amorphous InGaZnO4, O atom (bonded to 2 In and 1 Ga; 3.44 Å from the defect) at interstitial H (charge +1; as a hydroxyl; nearest metals Zn at 2.2 Å, Ga at 2.4 Å, In at 2.7 Å, Ga at 2.8 Å and In at 2.9 Å); r2SCAN meta-GGA (remark: not checked against measurements; a learned potential made the glass; without the cell's charged background, about 0.2 eV higher per unit of positive charge; with the core hole its sign may differ); initial-state O 1s binding energy relative to the average for oxygen in the defect-free film: -0.80 eV; initial-state ΔBE(O 1s) vs. the same atom without the defect: -0.01 eV